Computed values

## trigonal ordered W0.5Mo0.5SiC2 (P3m1)
DFT (PBEsol) results
theoretical electronic band gap: 0.00 eV

## NaS (P63/mmc)
HSEsol results
theoretical electronic band gap: 0.00 eV

## rhombohedral Sr2OSe (R-3m), in the unit cell of Sr2OTe
PBE+D3(BJ) results
theoretical electronic band gap: 1.77 eV

## GeSb2Te4, freestanding sheet
r²SCAN+rVV10 results
theoretical electronic band gap: 0.52 eV

## trigonal Cd2ZnTe3 (P3m1), ordered P3m1 structure with 17% unlike-atom pairs
DFT (PBEsol) results
theoretical electronic band gap: 0.51 eV

## cubic BaZrO3 (Pm-3m), biaxial ε∥ = +1.5%, (001) plane
DFT (LDA) results
theoretical electronic band gap: 2.93 eV
measured: unstrained BaZrO3 (cubic perovskite, Pm-3m): band gap = 5.3 eV

## monoclinic Ba2LaNbO6 (C2/m), biaxial ε∥ = -3%, (100) plane
PW91 results
theoretical electronic band gap: 3.16 eV

## monoclinic Pb6SiC5 (Cm)
DFT (PBEsol) results
theoretical electronic band gap: 0.00 eV